Q: What does hybrid DFT (HSE06) give for wurtzite GaN co-doped with Ca (4.17% of cation sites) and Zr (4.17% of cation sites) (stress-free, one quasi-random Ga44Ca2Zr2N48 cell, single domain) (remark: not checked against measurements)?
A: The piezoelectric constant e33 is 0.99 C/m², the piezoelectric constant e31 is -0.44 C/m², the piezoelectric constant e15 is -0.29 C/m² and the piezoelectric constant e31,f of a clamped film is -0.74 C/m².

Q: What does DFT (PBEsol) give for polar orthorhombic ZrO2 (space group 29) with cation-site Sr at 3.12% and compensating O vacancies on 1.56% of the O sublattice ((001) film at 0% biaxial strain, one quasi-random Zr31SrO63 cell, single domain, axis 1 the long one and 3 along the polarization as counted from fluorite) (remark: not checked against measurements)?
A: The piezoelectric constant e33 is -1.49 C/m², the piezoelectric constant e31 is -1.37 C/m², the piezoelectric constant e32 is -1.84 C/m², the piezoelectric constant e15 is -0.24 C/m² and the piezoelectric constant e24 is 0.69 C/m².

Task: estimate the DFT (r2SCAN) result for wurtzite AlN co-doped with Ca (8.33% of cation sites) and Zr (8.33% of cation sites) ((0001) film at +2% biaxial strain, one quasi-random Al40Ca4Zr4N48 cell, single domain) (remark: not checked against measurements).
Answer: piezoelectric constant e33 2.16 C/m², piezoelectric constant e31 -0.51 C/m², piezoelectric constant e15 -0.20 C/m² and piezoelectric constant e31,f of a clamped film -1.48 C/m²

Task: estimate the DFT-LDA result for wurtzite AlN alloyed with Lu at 33.3% of the cation sites (stress-free, one quasi-random Al32Lu16N48 cell, single domain) (remark: not checked against measurements).
Answer: piezoelectric constant e33 2.34 C/m², piezoelectric constant e31 -0.77 C/m², piezoelectric constant e15 -0.32 C/m² and piezoelectric constant e31,f of a clamped film -2.21 C/m²

Q: What does DFT (r2SCAN) give for wurtzite Al0.67Sc0.33N alloyed with B at 16.7% of the cation sites ((0001) film at 0% biaxial strain, one quasi-random Al24Sc16B8N48 cell, single domain) (remark: not checked against measurements)?
A: The piezoelectric constant e33 is 2.38 C/m², the piezoelectric constant e31 is -0.61 C/m², the piezoelectric constant e15 is -0.15 C/m² and the piezoelectric constant e31,f of a clamped film is -2.01 C/m².

Task: estimate the DFT-LDA result for polar orthorhombic Hf0.5Zr0.5O2 (space group 29) with cation-site Zn at 3.12% and compensating O vacancies on 1.56% of the O sublattice ((111) film at -2% biaxial strain, one quasi-random Zr16Hf15ZnO63 cell, single domain, axis 1 the long one and 3 along the polarization as counted from fluorite) (remark: not checked against measurements).
Answer: piezoelectric constant e33 -2.15 C/m², piezoelectric constant e31 -1.01 C/m², piezoelectric constant e32 -1.77 C/m², piezoelectric constant e15 -0.13 C/m² and piezoelectric constant e24 0.72 C/m²

Task: estimate the DFT (r2SCAN) result for wurtzite ZnO with 25% Mg on the cation sublattice, the Mg atoms occupying only every other basal plane (stress-free, Zn36Mg12O48 cell, single domain) (remark: not checked against measurements).
Answer: piezoelectric constant e33 1.35 C/m², piezoelectric constant e31 -0.62 C/m², piezoelectric constant e15 -0.47 C/m² and piezoelectric constant e31,f of a clamped film -1.33 C/m²

Q: What does DFT-LDA give for wurtzite GaN co-doped with Mg (16.7% of cation sites) and Hf (16.7% of cation sites) (stress-free, one quasi-random Ga32Mg8Hf8N48 cell, single domain) (remark: not checked against measurements)?
A: The piezoelectric constant e33 is 1.72 C/m², the piezoelectric constant e31 is -0.54 C/m², the piezoelectric constant e15 is -0.30 C/m² and the piezoelectric constant e31,f of a clamped film is -1.34 C/m².

Task: estimate the DFT-LDA result for polar orthorhombic (Pca21) HfO2 with Al on 12.5% of the cation sites and compensating vacancies on 3.12% of the O sites ((111) film at -2% biaxial strain, one quasi-random Hf28Al4O62 cell, single domain, axis 1 the long one and 3 along the polarization as counted from fluorite) (remark: not checked against measurements; a more distorted form of the stress-free polar phase is lower).
Answer: piezoelectric constant e33 -2.84 C/m², piezoelectric constant e31 -1.43 C/m², piezoelectric constant e32 -1.55 C/m², piezoelectric constant e15 0.07 C/m² and piezoelectric constant e24 0.72 C/m²

Task: estimate the r2SCAN+rVV10 result for wurtzite GaN co-doped with Zn (8.33% of cation sites) and Hf (8.33% of cation sites) ((0001) film at -2% biaxial strain, one quasi-random Ga40Zn4Hf4N48 cell, single domain) (remark: not checked against measurements).
Answer: piezoelectric constant e33 0.80 C/m², piezoelectric constant e31 -0.66 C/m², piezoelectric constant e15 -0.41 C/m² and piezoelectric constant e31,f of a clamped film -0.91 C/m²

Q: What does DFT-LDA give for polar orthorhombic (Pca21) Hf0.5Zr0.5O2 with La on 3.12% of the cation sites, Al on 3.12% of the cation sites and compensating vacancies on 1.56% of the O sites (stress-free, one quasi-random Hf15Zr15LaAlO63 cell, single domain, axis 1 the long one and 3 along the polarization as counted from fluorite) (remark: not checked against measurements)?
A: The piezoelectric constant e33 is -1.86 C/m², the piezoelectric constant e31 is -1.11 C/m², the piezoelectric constant e32 is -1.65 C/m², the piezoelectric constant e15 is -0.14 C/m² and the piezoelectric constant e24 is 0.57 C/m².

Q: What does r2SCAN+rVV10 give for polar orthorhombic (Pca21) Hf0.5Zr0.5O2 with Y on 6.25% of the cation sites, Ge on 3.12% of the cation sites and compensating vacancies on 1.56% of the O sites (stress-free, one quasi-random Zr15Hf14Y2GeO63 cell, single domain, axis 1 the long one and 3 along the polarization as counted from fluorite) (remark: not checked against measurements; functionals disagree widely)?
A: The piezoelectric constant e33 is -1.18 C/m².

Q: What does DFT (r2SCAN) give for wurtzite ZnO with 4.17% Na on the cation sublattice compensated by V_O on 2.08% of O sites (stress-free, one quasi-random Zn46Na2O47 cell, single domain) (remark: not checked against measurements)?
A: The piezoelectric constant e33 is 1.25 C/m², the piezoelectric constant e31 is -0.61 C/m², the piezoelectric constant e15 is -0.47 C/m² and the piezoelectric constant e31,f of a clamped film is -1.28 C/m².

Q: What does DFT-LDA give for wurtzite AlN co-doped with 12.5% Mg and 12.5% Zr on the cation sublattice, with the dopants forming complete columns along the c axis (stress-free, Al36Mg6Zr6N48 cell, single domain) (remark: not checked against measurements)?
A: The piezoelectric constant e33 is 2.17 C/m², the piezoelectric constant e31 is -0.78 C/m², the piezoelectric constant e15 is -0.33 C/m² and the piezoelectric constant e31,f of a clamped film is -1.72 C/m².

Q: What does hybrid DFT (HSE06) give for wurtzite AlN co-doped with Ga (12.5% of cation sites) and Gd (12.5% of cation sites) (stress-free, one quasi-random Al36Ga6Gd6N48 cell, single domain) (remark: not checked against measurements)?
A: The piezoelectric constant e33 is 1.53 C/m², the piezoelectric constant e31 is -0.61 C/m², the piezoelectric constant e15 is -0.39 C/m² and the piezoelectric constant e31,f of a clamped film is -1.18 C/m².

Task: estimate the DFT (PBEsol) result for wurtzite GaN co-doped with Zn (4.17% of cation sites) and Nb (2.08% of cation sites) (stress-free, one quasi-random Ga45Zn2NbN48 cell, single domain) (remark: not checked against measurements).
Answer: piezoelectric constant e33 0.78 C/m², piezoelectric constant e31 -0.42 C/m², piezoelectric constant e15 -0.28 C/m² and piezoelectric constant e31,f of a clamped film -0.63 C/m²